the reaction HCN* → CH* + N* on Ru(0001) precovered with 7.9 F per nm², 1.02 nm² cell by harmonic transition-state theory on optB88-vdW//rev-vdW-DF2 (remark: the same calculation in rev-vdW-DF2 missed its lab check on clean surfaces' barriers; the layer rearranges into a higher form than its reference, and a lower one may exist; the barrier may be too low, as DFT didn't follow the whole path; any barrier to entering the layer is left out) → log10 of the reactive sticking coefficient at 300 °C, neglecting site blocking by the layer -1.9
decomposition of surface-bound MoO₂Cl₂ to surface-bound MoO₂Cl and Cl on Mo(110) with 10.7 coadsorbed H atoms per nm², simulation cell of 1.12 nm² in the surface plane by harmonic transition-state theory on RPBE//rev-vdW-DF2 (remark: may be too fast, as any rise to the separated fragments isn't counted) → log10 of the reactive sticking coefficient at 300 °C, neglecting site blocking by the layer 0.0